DFT results

O6 Pb2 Ti1 Zr1 [R3m], vanadium at the Ti position by DD-RSH-CAM (remark: this charge state isn't settled) -> r_min(V–O), charge state q = -3 1.98 Å, off-center displacement of V (charge state -3) 0.11 Å
O4 Si1 Zr1 [I41/amd], vanadium at the Zr position by HSE06 -> r_min(V–O), charge state q = +1 1.97 Å, off-center displacement of V (charge state +1) 0.00 Å, r_min(V–O), charge state q = 0 2.06 Å, off-center displacement of V (charge state 0) 0.00 Å, r_min(V–O), charge state q = -1 2.02 Å, off-center displacement of V (charge state -1) 0.20 Å